According to MACE-MPA-0 (machine-learned potential), Hf3RuZn2 (P4/mmm) (remark: without LO-TO splitting) has a highest zone-center phonon frequency of 152 cm-1.

At the DFT (r2SCAN) level, a Ru-on-Mo substitution (RuMo) in lanthanum molybdenum oxide (La2MoO6) (I4_1/acd, tetragonal) (1 in 4) shows a lattice constant a of 5.805 Å, a lattice constant c of 32.05 Å, a mean distance from the doped site to its 4 nearest neighbours of 1.780 Å and a change in volume per atom of -0.042 %.

At the DFT-PBEsol level, a Sn-on-As substitution (SnAs) (next to 3 Hf and 3 Ta) in Ta3HfC2As2 (P3m1, trigonal) (1 in 8) shows a substitution energy of 1.8 eV.

At the SevenNet-l3i5 (machine-learned potential) level, ordered Sr0.5Ca0.5Se2 (P4/nbm, tetragonal) shows a volume of 26 Å³/atom.

At the MACE-MPA-0 (machine-learned potential) level, Ga2InMgRu8Fe4 (I4/mmm, tetragonal) shows a formation energy of 0.0 eV/atom.

At the DFT-PBEsol level, an In-on-Cd substitution (InCd) (next to 1 S and 3 Se) in Cd2Mg2S3Se (P3m1, trigonal) (1 in 8) (remark: doubtful: the moment doesn't fit the electron count, so bands are partly filled on this k-mesh) shows a computed widest gap near the Fermi level of 1.184 eV and a computed gap between filled and empty levels of 0.000 eV.

At the PET-OMAD-S (machine-learned potential) level, SrCaMgP2 (Cmc21) shows a lowest optical phonon at the zone centre (negative if imaginary) of 89.84 cm⁻¹.

According to hybrid DFT (HSE06), a neutral missing I atom (VI) in a sheet of copper iodide (CuI) (36-atom cell) has an ionization energy of 5.8 eV.

According to DFT (r2SCAN), the (100) surface of TiRh5 (Cmmm) (3.8 Å film) has a work function of 4.7 eV.

According to DFT (r2SCAN), a Si-on-C substitution (SiC) in HgMnC4N4Se4 (I-4, tetragonal) (1 in 8) (remark: doubtful) has a computed widest gap near the Fermi level of 1.232 eV.

At the DFT (r2SCAN) level, the Ni-Al-In compound Ni5Al2In (Cmmm, orthorhombic) shows a volume of 12 Å³/atom.

At the r2SCAN+SOC level, a (11-20) slab of Au-In-Sn-Bi compound AuIn2SnBi (P3m1, trigonal) (9.0 Å film) (remark: doubtful) shows a density of states within about 0.2 eV of the Fermi level of 0.362 states/eV per atom.

According to DFT-PBEsol, a neutral Se vacancy (next to 2 Mo and 1 V) in a sheet of PtVMoSe6 (27-atom cell) has a density of states within about 0.4 eV of the Fermi level of 0.432 states/eV per atom.

According to DFT (r2SCAN), a Cd-on-In substitution (CdIn) in Ca-Zn-In compound CaZnIn (Pnma, orthorhombic) (1 in 8) has a density of states within about 0.4 eV of the Fermi level of 0.393 states/eV per atom.

According to HSE12, a 2D form of YAsS4 (P-1, triclinic) (2 layers) has an electron affinity of 4.5 eV.

At the AM05 level, Bi substituting for Pd in Pd2B (Pnnm) (1 in 16) shows a density of states within about 0.4 eV of the Fermi level of 0.264 states/eV per atom.

At the r2SCAN+SOC level, the Hf-Ta-Ir compound HfTa4Ir5 (P4/mmm, tetragonal) shows a density of states within about 0.2 eV of the Fermi level of 0.744 states/eV per atom.

At the PET-OMat-S (machine-learned potential) level, a Ni-on-Co substitution (NiCo) in indium cobalt antimonide (InCoSb) (F-43m, cubic) (1 in 8) shows a substitution energy of -0.5 eV.

At the DFT (r2SCAN) level, a neutral Ir-on-Si antisite (IrSi) (site 2 of 2) in strontium calcium iridium silicide (SrCaIr2Si2) (P4mm, tetragonal) (24-atom cell, from the pure elements) shows a formation energy of 2.6 eV.

At the DFT (r2SCAN) level, BaBi3 (Pm-3m) (remark: doubtful) shows a density of states within about 0.4 eV of the Fermi level of 0.542 states/eV per atom.

According to DFT-PBEsol, the (100) surface of PbHg4Se5 (Imm2) (6.6 Å film) has a computed smallest direct gap of 0.922 eV.

At the hybrid DFT (HSE06) level, a (010) slab of zirconium tantalum germanide (Zr2Ta3Ge4) (P2_1/c, monoclinic) (13.9 Å film) shows a density of states within about 0.2 eV of the Fermi level of 0.311 states/eV per atom.

At the DFT (r2SCAN) level, rubidium strontium chloride (RbSrCl3) (Pnma, orthorhombic) shows a formation energy of -2.6 eV/atom.

At the hybrid DFT (HSE06) level, a (001) slab of cadmium selenide (CdSe) (P4_2/mnm, tetragonal) (4.3 Å film) shows a computed smallest direct gap of 3.260 eV. As measured, bulk CdSe (P63mc) has a band gap of 1.74 eV (300 K).

According to r2SCAN+D4, a (001) slab of Ag-Cu compound Ag4Cu3 (C2/m, monoclinic) (15.1 Å film) has a work function of 4.2 eV.

At the DFT (r2SCAN) level, a (11-20) slab of Nb-Pt-Cu compound NbPtCu (P-6m2, hexagonal) (4.3 Å film) shows a surface energy of 2.1 J/m2.

At the DFT (r2SCAN) level, the AlB2-type ZrB2 (10-11) surface (P6/mmm, hexagonal) (10.8 Å film) shows a density of states within about 0.2 eV of the Fermi level of 0.256 states/eV per atom.

According to hybrid DFT (HSE06), a neutral As-on-P antisite (AsP) (site 1 of 2) in Al7P4As3 (P1, triclinic) (28-atom cell) has a mean outward shift of the defect site's first shell of neighbours of 0.061 Å and a largest shift of a host atom of 0.065 Å.

According to hybrid DFT (HSE06), a (110) slab of cesium manganese chloride (Cs2MnCl6) (Fm-3m, cubic) (3.6 Å film) has a mean distance to the nearest neighbour of 2.547 Å, a distance between the film's outermost nuclei of 3.240 Å and a shortest distance between two atoms of 2.287 Å.

At the DFT (r2SCAN) level, the Zr-Ag compound Zr4Ag (I4/mmm, tetragonal) (remark: doubtful: it includes the strain energy of another functional's geometry) shows a formation energy of 0.0 eV/atom.

At the rVV10 level, a Si-on-As substitution (SiAs) (site 1 of 4) in anorpiment (As2S3) (1 in 16) shows a net spin moment of the cell of 1 μB and a largest spin moment on one atom of 0.221 μB.

According to DFT (r2SCAN), a (100) slab of Cr-Pt-Ni compound CrPtNi3 (C2/m, monoclinic) (19.0 Å film) has a surface energy of 2.2 J/m2.